First-principles data

With HSE06, we obtain for the hexagonal Mg4Pt2GaGe (11-20) surface (P-6m2) (8.7 Å thick film) (remark: doubtful: it includes the strain energy of another functional's geometry) a surface energy γ of 1.2 J m⁻².
Calculations on tetragonal HfPt2Ni (P4/mmm) with HSE06 yield a DOS near EF (about ±0.4 eV) of 0.175 states/eV per atom.
Calculations on the (11-20) surface of AcTlSe2 (R-3m) (13.5 Å film) with HSE06 yield a calculated min. direct gap of 2.320 eV.
Calculations on neutral antisite Zn on the Pd sublattice (ZnPd) in tetragonal Pd2AuZn3 (P4/mmm) (supercell size: 24 atoms) with HSE06 yield a DOS near EF (about ±0.4 eV) of 0.279 states/eV per atom.